{"formula": "(001) aragonite calcium carbonate surface", "sg": "No. 62", "case": "15.9 Å thick film", "xc": "r2SCAN meta-GGA", "electron affinity [eV]": 0.47}
{"formula": "(010) Pb₃SSe₂ surface", "sg": "No. 11", "case": "8.5 Å thick film", "xc": "r2SCAN+rVV10", "electron affinity [eV]": 3.35}